| Formula | Space group | System | Theory | Remark | Result | lab value |
|---|---|---|---|---|---|---|
| rhombohedral SbI3 | - | at 2 GPa | PBE+D3(BJ) | without LO-TO splitting | maximum zone-center phonon frequency (no LO-TO splitting) 173 cm-1 | SbI3 (R-3) at ambient pressure: highest zone-centre phonon = 177 cm⁻¹ (powder, Au mode, dispersed in Nujol, infrared absorption) |
| MgS | P6_3mc | +2% isotropic strain within the (0001) plane | PBEsol | - | average electron effective mass 0.25 m₀ | - |
| BaCaNb2O6 | Pmm2 | - | PBEsol | - | crystallographic density Dx 5.809 g/cm³; average nearest-neighbour interatomic distance 2.152 Å; cell parameter a 4.021 Å; lattice parameter b 5.698 Å; c-axis lattice parameter 5.729 Å; average distance from the Nb site to its 6 nearest neighbors 2.018 Å | - |
| ordered Hf0.5Zr0.5 | P-6m2 | +1% isotropic strain within the (0001) plane | LDA | - | DOS within ~0.2 eV of EF 0.897 states/eV per atom; Fermi velocity averaged over the Fermi surface 3.040 10⁵ m/s; total energy per atom referenced to zero strain 2.668 meV atom⁻¹; average of the two in-plane principal stresses (tension taken as positive) 1.792 GPa | - |
| Na6ZnSn2 | C2/m | -1.6% isotropic strain within the (010) plane | r2SCAN | - | distance from zinc to the furthest atom in its first coordination sphere 2.550 Å; strain along the (010) plane normal 0.540 % | - |
| 51R-SiC | - | +1.6% isotropic strain within the (0001) plane | Tersoff (force field) | - | total energy per atom referenced to zero strain 9.500 meV atom⁻¹; average of the two in-plane principal stresses (tension taken as positive) 8.909 GPa | - |
| SnGe | F-43m | - | PBE | - | hardness (Vickers, empirical estimate) 4.428 GPa; longitudinal wave velocity of the polycrystalline aggregate 4.007 km s⁻¹; shear sound speed (polycrystalline) 2.348 km s⁻¹; elastic Debye temperature θD 249.8 K | - |
| Cs | Fm-3m | - | PBE | - | DOS within ~0.2 eV of EF 1.232 states/eV per atom; Fermi velocity averaged over the Fermi surface 5.618 10⁵ m/s; energy relative to bcc -1.56 meV atom⁻¹ | - |
| ZrCl4 | P2/c | -4.5% uniaxial strain along [010], other dimensions held | PBE+D3(BJ) | - | average nearest-neighbour interatomic distance 2.394 Å; distance from zirconium to the closest atom in its first coordination shell 2.323 Å; distance from zirconium to the furthest atom in its first coordination sphere 2.660 Å | - |
| LiTl2FeF6 | Fm-3m | - | r2SCAN | - | maximum spin magnetic moment on a single atom 4.270 Bohr magnetons | - |
| Sc2PCl2I | - | two-dimensional structure, biaxial in-plane strain ε = -1.5% | PET-OMat-S (machine-learned potential) | - | total energy per atom referenced to zero strain 2.542 meV atom⁻¹; average in-plane stress σ2D (+ tensile, − compressive) -1.216 N/m | - |
| Hf4FeP | P4/mcc | - | PBE | - | cell parameter a 6.304 Å; c-axis lattice parameter 5.484 Å | - |
| Zr3CN | R-3 | - | PBE | - | formation energy per atom -1.16 eV/atom | - |
| Ni2Pt2GeSi3 | Pm | - | RPBE | - | calculated energy gap 0.00 eV | - |
| Al2B2N3As | Pmm2 | at 6 GPa | rVV10 | - | calculated energy gap 0.46 eV | - |
| h-MgO | P63/mmc | - | HSE03 | - | calculated energy gap 4.73 eV | MgO (rocksalt, Fm-3m): band gap = 7.67 eV (direct) |
| Sc8P3I3 | C2/m | -1.5% uniaxial deformation along [001] | LDA | - | DOS within ~0.4 eV of EF 0.829 states/eV per atom | - |
| CdS | F-43m | constrained to the CdSe lattice | PW91 | - | Hill-averaged Poisson ratio 0.234; longitudinal wave velocity of the polycrystalline aggregate 3.637 km s⁻¹; shear sound speed (polycrystalline) 2.142 km s⁻¹; elastic Debye temperature θD 228.1 K | unstrained CdS (P63mc): Poisson's ratio = 0.38, Debye temperature = 215 K (from elastic constants, low-temperature limit, T = 0); unstrained CdS (hexagonal, class 6mm, P63mc): transverse speed of sound = 1.8 km/s (piezoelectrically stiffened shear mode v4D); unstrained CdS (wurtzite, P63mc): longitudinal speed of sound = 4.24 km/s |
| MgHgO2 | P3m1 | - | MACE-MPA-0 (machine-learned potential) | - | bulk modulus K 84 GPa | - |
| Gd2CuGe2O8 | Cm | - | PBE+U | - | maximum spin magnetic moment on a single atom 6.840 Bohr magnetons | - |
| ZrWTi2O8 | Pmmm | - | PBE | doubtful | DOS within ~0.4 eV of EF 0.474 states/eV per atom | - |
| AuCuSn2 | P3m1 | +1% uniaxial deformation along [0001] | LDA | - | mean atomic volume 19.9 A^3/atom | - |
| ZnB12C2 | R-3m | - | PBEsol | - | formation energy per atom 0.04 eV/atom | - |
| LiOsO3 | R-3c | -1.5% biaxial strain in the (10-10) plane | PBEsol | - | calculated energy gap 0.00 eV | - |